Relaxed structures from a DFT study of the aqueous cleavage of the Zr-O bond of Zr(OSiH3)2(OH)-OSiH3 (a cluster model of a silicate of Zr) by H2O2 (keeping its O-O bond); 3 further explicit waters

They can include metastable forms and fragments. Learned potentials proposed many of the starting structures.

The reactants' complex (18 H, 9 O, 3 Si and 1 Zr atoms, singlet), relaxed in B3LYP-D4 in a continuum of water:
31
pbc="F F F"
O -1.198 0.151 -1.985
Zr -0.536 0.118 -0.069
O -1.97 -1.088 0.691
Si -2.655 -1.961 1.879
O 1.372 0.832 -0.469
Si 2.825 1.012 0.262
O -1.278 1.833 0.637
Si -2.055 2.888 1.602
O 0.868 0.173 -3.592
O 1.407 1.42 -3.103
O 0.428 -0.098 2.096
O 0.591 -1.864 -0.291
O 2.295 -1.791 -2.305
H -2.068 -0.151 -2.283
H -1.755 -3.056 2.335
H -3.926 -2.577 1.409
H -2.967 -1.108 3.06
H 3.302 -0.26 0.865
H 2.771 2.043 1.333
H 3.829 1.45 -0.745
H -1.665 4.285 1.27
H -1.724 2.641 3.032
H -3.53 2.768 1.441
H -0.012 0.117 -3.103
H 1.453 1.259 -2.119
H 0.777 -0.967 2.353
H -0.068 0.227 2.865
H 0.065 -2.678 -0.309
H 1.254 -1.919 -1.043
H 1.832 -1.113 -2.858
H 2.337 -2.587 -2.855

The products' complex (18 H, 9 O, 3 Si and 1 Zr atoms, singlet), relaxed in B3LYP-D4 in a continuum of water:
31
pbc="F F F"
O -0.704 2.308 -0.25
Zr 0.625 0.832 -1.383
O 1.656 0.827 0.342
Si 2.866 0.401 1.342
O -1.126 -0.138 -1.831
Si -2.289 -0.351 -2.962
O -1.491 0.895 1.873
Si -0.671 0.953 3.316
O 1.727 1.301 -3.012
O 0.954 2.472 -2.519
O 0.799 -2.815 0.18
O -1.557 -1.412 0.544
O 1.548 -1.207 -1.784
H -1.078 1.877 0.569
H 2.702 -0.999 1.822
H 4.184 0.495 0.656
H 2.899 1.294 2.53
H -3.023 0.917 -3.219
H -1.707 -0.82 -4.248
H -3.263 -1.368 -2.487
H -1.604 0.77 4.456
H 0.362 -0.109 3.364
H -0.042 2.29 3.403
H -1.586 0.003 1.432
H -2.379 -1.925 0.572
H 1.376 -2.678 0.948
H -0.056 -2.383 0.421
H -1.455 2.685 -0.736
H -1.509 -1.014 -0.362
H 2.508 -1.237 -1.919
H 1.334 -1.869 -1.057

An intermediate (18 H, 9 O, 3 Si and 1 Zr atoms, singlet), relaxed in B3LYP-D4 in a continuum of water:
31
pbc="F F F"
O 1.351 -1.635 -0.396
Zr 0.658 0.48 -0.73
O 1.916 1.155 0.731
Si 2.928 2.2 1.447
O -1.069 -0.246 -1.69
Si -1.763 -0.003 -3.146
O -0.525 -0.046 1.217
Si -0.009 0.085 2.808
O 1.943 0.287 -2.296
O 1.283 1.616 -2.295
O -0.266 -3.312 0.851
O -2.337 -1.634 0.198
O -0.549 2.417 -0.396
H 0.761 -2.304 0.069
H 4.185 2.357 0.664
H 2.311 3.549 1.588
H 3.3 1.731 2.811
H -2.105 1.432 -3.356
H -0.867 -0.424 -4.258
H -3.022 -0.791 -3.247
H -1.09 -0.485 3.647
H 1.238 -0.678 3.019
H 0.185 1.511 3.14
H -1.316 -0.628 1.021
H -3.296 -1.509 0.253
H -1.137 -2.905 0.643
H -0.292 -4.197 0.457
H 1.781 -2.095 -1.133
H -2.024 -1.179 -0.631
H -1.319 2.349 0.192
H -0.851 2.902 -1.182

An intermediate (18 H, 9 O, 3 Si and 1 Zr atoms, singlet), relaxed in B3LYP-D4 in a continuum of water:
31
pbc="F F F"
O -1.076 -1.27 -1.575
Zr 0.531 0.133 -0.692
O 1.859 1.014 0.535
Si 2.326 1.403 2.044
O -0.943 1.567 -0.618
Si -1.821 2.623 -1.479
O -0.705 -0.321 1.242
Si -2.035 0.55 1.784
O 1.75 -0.354 -2.302
O 1.036 0.932 -2.503
O 0.287 -2.095 -3.712
O 0.651 -2.193 2.554
O 1.356 -1.935 -0.064
H 0.942 -1.451 -3.322
H 1.319 2.273 2.712
H 2.503 0.186 2.885
H 3.621 2.134 2.016
H -2.588 1.946 -2.564
H -2.804 3.318 -0.603
H -0.969 3.666 -2.117
H -2.445 -0.124 3.043
H -1.684 1.95 2.089
H -3.143 0.462 0.813
H 1.255 -1.853 3.235
H -0.32 -1.015 1.844
H 0.029 -1.72 -4.568
H -1.947 -0.878 -1.745
H -0.759 -1.659 -2.439
H 0.242 -2.988 2.931
H 1.258 -2.18 0.887
H 2.275 -2.121 -0.313

An intermediate (18 H, 9 O, 3 Si and 1 Zr atoms, singlet), relaxed in B3LYP-D4 in a continuum of water:
31
pbc="F F F"
O -0.825 -0.957 1.788
Zr 0.112 -0.367 -0.175
O 2.003 -0.148 0.478
Si 3.466 0.485 0.803
O 0.184 -2.308 -0.6
Si 0.005 -3.919 -0.748
O 0.491 0.425 -2.009
Si 1.643 1.086 -2.962
O -1.938 -0.009 -0.76
O -2.19 0.459 -2.111
O -2.467 0.578 3.143
O -2.797 1.926 0.809
O -0.128 1.717 0.775
H -1.104 -1.876 1.921
H 4.408 0.252 -0.325
H 3.378 1.952 1.037
H 4.045 -0.141 2.024
H 1.327 -4.599 -0.707
H -0.831 -4.458 0.359
H -0.654 -4.258 -2.038
H 2.504 0.031 -3.561
H 1.012 1.857 -4.065
H 2.512 2.006 -2.182
H -1.432 -0.375 2.344
H -1.27 0.58 -2.444
H -2.722 1.186 2.409
H -2.009 1.135 3.792
H -3.375 2.579 0.386
H -2.639 1.189 0.148
H 0.351 1.942 1.587
H -1.063 2.028 0.885

An intermediate (18 H, 9 O, 3 Si and 1 Zr atoms, singlet), relaxed in B3LYP-D4 in a continuum of water:
31
pbc="F F F"
O -1.356 -0.78 -1.297
Zr -0.123 -0.482 0.408
O 0.631 -2.311 0.582
Si 1.229 -3.751 0.106
O 1.071 0.674 1.547
Si 1.72 1.942 2.329
O -1.679 -0.554 1.661
Si -3.008 0.085 2.356
O -0.912 1.744 -0.182
O -1.952 1.734 -1.181
O 1.216 2.751 -1.442
O 0.345 -1.412 -3.271
O 1.411 0.014 -1.229
H -2.13 -1.346 -1.158
H 2.643 -3.898 0.542
H 1.181 -3.877 -1.376
H 0.439 -4.862 0.698
H 2.805 1.492 3.243
H 2.304 2.921 1.371
H 0.697 2.654 3.142
H -2.776 1.5 2.751
H -4.163 0.049 1.419
H -3.373 -0.685 3.575
H 1.111 3.214 -2.289
H -1.906 0.761 -1.443
H -0.407 -1.294 -2.629
H 1.829 3.291 -0.918
H 0.622 -2.335 -3.164
H -0.17 2.235 -0.637
H 1.489 0.976 -1.43
H 1.212 -0.449 -2.084

The products' complex (18 H, 9 O, 3 Si and 1 Zr atoms, singlet), relaxed in B3LYP-D4 in a continuum of water:
31
pbc="F F F"
O -1.365 1.996 -0.036
Zr 0.324 0.667 -0.745
O 0.648 0.16 1.28
Si -0.014 0.456 2.741
O -0.528 0.681 -2.589
Si -1.711 0.205 -3.595
O 2.554 -1.641 1.082
Si 4.109 -1.331 1.566
O 2.19 1.374 -1.128
O 1.275 2.466 -0.717
O -3.586 0.522 0.258
O 1.393 -1.283 -1.324
O -1.387 -0.975 -0.417
H -1.248 2.793 0.501
H -1.413 -0.047 2.823
H 0.781 -0.223 3.8
H -0.039 1.913 3.045
H -3.058 0.419 -2.996
H -1.655 0.975 -4.869
H -1.592 -1.24 -3.935
H 4.191 -1.239 3.046
H 4.932 -2.463 1.086
H 4.608 -0.06 0.982
H 1.848 -0.953 1.278
H 1.945 -1.609 -0.568
H -4.307 0.641 -0.381
H -4.015 0.412 1.122
H -2.256 1.606 0.155
H 0.81 -2.018 -1.573
H -2.262 -0.592 -0.17
H -1.173 -1.612 0.282

An intermediate (18 H, 9 O, 3 Si and 1 Zr atoms, singlet), relaxed in B3LYP-D4 in a continuum of water:
31
pbc="F F F"
O 0.507 -2.315 -1.652
Zr -0.05 -0.904 -0.322
O -0.514 -1.981 1.295
Si -0.989 -2.236 2.832
O -1.933 -0.439 -0.857
Si -3.214 0.167 -1.658
O -0.143 0.973 0.998
Si -1.482 1.805 1.565
O 2.959 -1.356 -0.887
O 2.065 -0.83 0.124
O 3.075 0.955 -2.333
O 0.471 0.695 -1.892
O 2.34 1.62 1.101
H 0.285 -2.347 -2.594
H -0.569 -1.11 3.71
H -0.385 -3.489 3.36
H -2.469 -2.362 2.915
H -3.762 -0.839 -2.607
H -2.836 1.379 -2.434
H -4.294 0.546 -0.707
H -2.424 0.813 2.122
H -1.022 2.746 2.611
H -2.121 2.545 0.454
H 2.737 1.614 1.985
H 2.491 0.708 0.728
H 1.434 0.9 -2.076
H 3.223 0.113 -1.836
H -0.002 1.541 -1.871
H 3.488 1.645 -1.792
H 2.341 -1.918 -1.416
H 0.793 1.361 1.133

An intermediate (18 H, 9 O, 3 Si and 1 Zr atoms, singlet), relaxed in B3LYP-D4 in a continuum of water:
31
pbc="F F F"
O 1.033 -0.698 1.723
Zr -0.045 0.555 0.052
O -1.715 -0.496 0.531
Si -2.92 -1.052 1.467
O -0.089 1.842 1.596
Si -0.769 2.561 2.885
O 0.417 -1.49 -0.924
Si -0.578 -2.833 -1.043
O -0.886 0.957 -2.021
O -0.993 2.048 -1.045
O 1.898 1.002 -0.663
O 2.907 -1.271 -1.57
O 1.348 1.623 -3.226
H 1.655 -1.386 1.435
H -2.395 -1.637 2.732
H -3.866 0.04 1.827
H -3.692 -2.111 0.762
H 0.277 3.039 3.829
H -1.656 1.617 3.618
H -1.588 3.736 2.478
H -0.887 -3.367 0.301
H 0.178 -3.846 -1.818
H -1.819 -2.472 -1.757
H 2.733 -0.334 -1.27
H 1.493 -0.188 2.409
H 3.084 -1.213 -2.522
H 2.452 1.613 -0.156
H 1.737 1.5 -2.319
H 1.373 -1.554 -1.258
H -0.127 1.247 -2.625
H 1.44 2.567 -3.426

A reactant or product on its own (8 H, 5 O, 2 Si and 1 Zr atoms, singlet), relaxed in B3LYP-D4 in a continuum of water:
16
pbc="F F F"
O -1.248 0.369 -2.643
O 0.135 0.809 -2.398
Zr -0.16 -0.377 -0.735
O -0.821 -2.233 -0.964
O 1.683 -0.533 -0.045
Si 3.223 -0.667 0.48
O -1.223 0.573 0.623
Si -2.207 1.253 1.735
H -1.782 1.174 -2.492
H -1.185 -2.647 -1.759
H 3.349 -0.115 1.854
H 4.143 0.082 -0.417
H 3.642 -2.093 0.502
H -3.13 0.235 2.303
H -3.017 2.333 1.113
H -1.406 1.837 2.842
